Simulation summary

MACE-MPA-0 (machine-learned potential) predicts that NiFeMn₈Ti₁₀ (space group I4/mmm, No. 139) (remark: without LO-TO splitting) has an ω_max(Γ) of 297 1/cm. MACE-MPA-0 (machine-learned potential) gives Zr4Co (space group Ibam) (remark: without LO-TO splitting) an ω_max(Γ) of 201 1/cm. DFT (PBEsol) gives AgZn5 (space group P-62m) (remark: without LO-TO splitting) an ω_max(Γ) of 216 1/cm. rVV10 predicts that C₅H₇N₃O₃ (space group P2₁/c, No. 14) (P = 2 GPa) (remark: without LO-TO splitting) has an ω_max(Γ) of 3146 1/cm. MACE-MPA-0 (machine-learned potential) predicts that Al₂Fe₉Si (space group P-3m1, No. 164) (remark: without LO-TO splitting) has an ω_max(Γ) of 342 1/cm. DFT (LDA) gives ordered TiMnIrGa₀.₅Al₀.₅ (space group P-4m2, No. 115) (remark: without LO-TO splitting) an ω_max(Γ) of 353 1/cm. SevenNet-l3i5 (machine-learned potential) predicts that In₃Cu₂Ni (space group P3m1, No. 156) (remark: without LO-TO splitting) has an ω_max(Γ) of 235 1/cm. PET-OMat-S (machine-learned potential) gives InPt₂Pu₂ (space group P4/mbm, No. 127) (remark: not the ground state; without LO-TO splitting) an ω_max(Γ) of 125 1/cm. DFT (PBEsol) predicts that RhCu6 (space group Fmmm) (remark: without LO-TO splitting) has an ω_max(Γ) of 261 1/cm. PET-OMat-S (machine-learned potential) predicts that Ni₃PdPtCo₅ (space group Amm2, No. 38) (remark: without LO-TO splitting) has an ω_max(Γ) of 258 1/cm. PET-OMAD-S (machine-learned potential) predicts that BiAgSrBa (space group F-43m, No. 216) (remark: without LO-TO splitting) has an ω_max(Γ) of 97 1/cm. SevenNet-l3i5 (machine-learned potential) gives ordered In₀.₅Ga₀.₅Se₀.₂₅Te₀.₇₅ (space group R3m, No. 160) (remark: without LO-TO splitting) an ω_max(Γ) of 127 1/cm. PET-OMat-S (machine-learned potential) gives Pd₂PtMn (space group P4/mmm, No. 123) (remark: without LO-TO splitting) an ω_max(Γ) of 209 1/cm. PET-OMat-S (machine-learned potential) gives Ge₂Si₁₁C (space group Imm2, No. 44) (remark: without LO-TO splitting) an ω_max(Γ) of 554 1/cm. rigid-ion Morse (force field) predicts that ordered Ba₀.₂Sr₀.₈O (space group C2/m, No. 12) (remark: without LO-TO splitting) has an ω_max(Γ) of 446 1/cm. rVV10 predicts that C2H6Cl2STe (space group P21) (remark: without LO-TO splitting) has an ω_max(Γ) of 3080 1/cm.